third transition state in the aqueous cleavage of the Zn-O bond of Zn(OH)(H2O)2-OZn(OH)(H2O)2 (a cluster model of an oxide of In, Ga, Zn or Sn, such as IGZO or ITO) by two HF, 3 further explicit waters, etchant at 1 mol/L, its parts already together, a path on which the metal first binds the new group; at this point: Zn-O breaks by B3LYP-D4/C-PCM => interatomic distance r(Zn-O) for the bond to the departing group 2.959 Å, absolute value of the imaginary frequency 86 1/cm
first intermediate in the aqueous cleavage of the Zn-O bond of Zn(OH)(H2O)2-OIn(OH)2(H2O) (a cluster model of an oxide of In, Ga, Zn or Sn, such as IGZO or ITO) by HF2⁻, 3 further explicit waters, etchant at 1 mol/L, a path on which the metal first binds the new group; at this point: with the bond whole and a new group other than water on the metal by B3LYP-D4/C-PCM => interatomic distance r(Zn-O) for the bond to the departing group 2.004 Å, new Zn–F bond length 1.916 Å, ∠(new ligand–central atom–leaving group) 112 deg
gaseous Zn(OSiH3)⁻, singlet, anion of: (siloxo)zinc by ωB97X-D3(BJ) => interatomic distance d(Zn-O) 2.042 Å
second transition state in the aqueous cleavage of the Zn-O bond of Zn(OH)(H2O)2-OZn(OH)(H2O)2 (a cluster model of an oxide of In, Ga, Zn or Sn, such as IGZO or ITO) by HO2⁻ (keeping its O-O bond), 3 further explicit waters, etchant at 1 mol/L, a path on which the metal first binds the new group; at this point: Zn-O breaks by B3LYP-D4/C-PCM => interatomic distance r(Zn-O) for the bond to the departing group 2.856 Å, absolute value of the imaginary frequency 64 1/cm